Simulation summary

Within DFT-r2SCAN, phosphorus substituting for silicon with added hydrogen close to the interface between SiO2 and Si(001) (7.8 Å from interface 1 on the Si side) (remark: one site in one model; the passivant doesn't stay bonded at the defect; the same calculation in HSE06 missed its lab check) is found to have a (+2/0) charge transition level above the Si VBM of 0.05 eV. Within HISS, a Si dangling bond (backed by two Si and one O) with Al in place of the Si near the interface of HfO2/SiO2 on Si(001) (0.5 Å into the Si from interface 4, the lower (001) face of Si against SiO2) (remark: one site in one model; one charge is only metastable; the same calculation in HSE06 missed its lab check) is found to have a (0/-1) charge transition level above the Si VBM of 1.89 eV. an O vacancy with added H near the interface of Si4O5N2 on Si(001) (0.6 Å into the amorphous Si4O5N2 from interface 1) was studied in DFT-r2SCAN (remark: one site in one model; the same calculation in HSE06 missed its lab check), where its (+1/0) charge transition level above the Si VBM equals 0.09 eV and its (0/-1) charge transition level above the Si VBM equals 0.31 eV. Within TASK, a V_O–NH complex near the HfO2/Si(001) interface (0.3 Å inside the amorphous HfO2 layer from interface 1, the top (001) Si face) (remark: one site in one model; a metastable level in HSE06; the passivant doesn't stay bonded at the defect; its rebonding leaves an atom further out short of a bond; the same calculation in HSE06 missed its lab check) is found to have a (-1/-2) charge transition level above the Si VBM of 0.19 eV. a near-interface Si dangling-bond defect in Si2N2O/Si(001) (three Si neighbors) after substitution of N for the undercoordinated atom (1.0 Å from interface 2 on the Si side) was studied in TASK (remark: one site in one model; one charge is only metastable; the same calculation in HSE06 missed its lab check), where its (0/-1) charge transition level above the Si VBM equals 1.09 eV and its (-1/-2) charge transition level above the Si VBM equals 1.27 eV. V_N near the Si3N4/Si(111) interface (at a depth of 4.5 Å in amorphous Si3N4 from interface 1, 3-fold coordinated by Si) was studied in HISS (remark: one site in one model; one charge is only metastable; the same calculation in HSE06 missed its lab check), where its (0/-1) charge transition level above the Si VBM equals -0.37 eV.